First-principles data

[r²SCAN+rVV10] ordered MgTe0.8S0.2 (I-4), (312) slab: surface energy = 0.51 J/m2
[r²SCAN+U+rVV10] Sc2Ti2O7 (C2/m), (20-1) surface: surface energy = 1.25 J/m2
[r²SCAN] TbCoSi3 (I4mm), (101) slab, non-spin-polarized: surface energy = 1.54 J/m2
[r²SCAN] Zr3PbN (Cmcm), (010) slab: surface energy = 1.41 J/m2
[r²SCAN] chalcopyrite BeSnP2, (102) slab: surface energy = 1.04 J/m2
[r²SCAN+rVV10] Zn5Te4Se (Imm2), (110) surface: surface energy = 0.61 J/m2
[r²SCAN] Lu2ZnS4 (Pnma), (011) slab: surface energy = 0.77 J/m2
[r²SCAN] lanthanum stannate pyrochlore, (111) slab: surface energy = 1.35 J/m2
[r²SCAN+rVV10] GaPSe2S2 (C2), (10-1) slab: surface energy = 0.47 J/m2
[r²SCAN] CuCd2InSe4 (I-42m), (001) slab: surface energy = 0.52 J/m2
[r²SCAN+rVV10] MgGa2SnN4 (I-42m), (102) slab: surface energy = 2.08 J/m2
[r²SCAN] Nb3Mo3AlSn (R3), (3-1-21) slab: surface energy = 2.48 J/m2
[r²SCAN] Ba4RuO6 (R-3c), (12-32) slab: surface energy = 0.79 J/m2
[r²SCAN] Sc12Ni6In (Im-3), (321) slab: surface energy = 1.44 J/m2
[r²SCAN+rVV10] cerussite (lead carbonate) (Pnma), (211) slab: surface energy = 0.46 J/m2
[r²SCAN] 8H-zinc sulfide, (11-21) slab: surface energy = 0.64 J/m2
[r²SCAN] C14 MgIr2, (11-23) slab: surface energy = 2.09 J/m2
[r²SCAN] Ba3O2Br (P2_1/m), (100) slab: surface energy = 0.24 J/m2
[r²SCAN] GaAs3O6 (Cmc2_1), (010) slab (remark: perhaps lowered by a distortion): surface energy = 0.07 J/m2
[r²SCAN] MgZn2P2 (P-3m1), (10-11) slab: surface energy = 0.56 J/m2
[PBEsol] kotulskite (PdTe) (P63/mmc), (21-30) surface: surface energy = 0.63 J/m2
[r²SCAN] G-type lanthanum disilicate, (101) slab: surface energy = 0.99 J/m2
[r²SCAN] HfIn (P4/mmm), (201) slab: surface energy = 1.53 J/m2
[r²SCAN+rVV10] Cd4Te3Se (Pmm2), (001) surface: surface energy = 0.47 J/m2
[r²SCAN] Dy6Ni2Ga (Immm), (100) slab, non-spin-polarized: surface energy = 1.18 J/m2
[PBEsol] Hf3GaO (Cmcm), (130) slab: surface energy = 1.68 J/m2
[r²SCAN] Sr2GaSbO6 (R-3), (0001) slab: surface energy = 1.49 J/m2
[r²SCAN] Sr3Zr2O7 (I4/mmm), (101) slab (remark: perhaps lowered by a distortion): surface energy = 1.02 J/m2
[r²SCAN] Ca2BiF (Cmcm), (131) slab: surface energy = 0.58 J/m2
[r²SCAN] Hf2VIr3 (R-3m), (10-11) slab: surface energy = 2.57 J/m2
[r²SCAN] ScHf2Sn (Cmcm), (010) slab: surface energy = 0.84 J/m2
[r²SCAN] Hf6RuSb2 (P-62m), (11-21) slab: surface energy = 1.66 J/m2